Q: What does HSE06-D3//r2SCAN+rVV10 give for CHF3 adsorbed on α-cristobalite SiO2(101) with a mixed termination of 2.4 trimethylsiloxy and 2.4 OH nm⁻² (undissociated, 0.61 molecules/nm²) (remark: not checked against measurements; one of several forms of this termination)?
A: The E_ads (negative for stable adsorption) is -0.26 eV.